Calculated properties

Task: estimate the PBEsol result for W on Mo's site at the 1/2⟨111⟩ edge dislocation in Mo [Im-3m] (Burgers vector 1/2⟨111⟩, line along ⟨112⟩, glide plane (110), one defect per 7.7 Å of line).
Answer: bulk value of the shortest W bond length 2.71 Å and net charge on the tungsten atom from Löwdin population analysis, in the bulk 0.13 e